Q: What does ωB97X-D3(BJ) give for the initial complex formed between Ta(NH2)2I3 and NH3 in the gas phase before protolytic cleavage to Ta(NH2)3I2 and HI (singlet)?
A: The H–I separation for the bond created by the reaction is 3.02 Å and the hydrogen-iodine bond order from Mayer analysis for the bond that the reaction forms is 0.00.